{"compound": "ZnHgS2", "space_group": "P-4m2", "method": "Stillinger-Weber (force field)", "E_mix (ref. ZnS and HgS, both F-43m) [meV per atom]": 15.76}
{"compound": "Zn3HgS4", "space_group": "P-43m", "method": "GGA-PBE", "remark": "doubtful: it includes the strain energy of another functional's geometry", "E_mix (ref. ZnS and HgS, both F-43m) [meV per atom]": 20.93}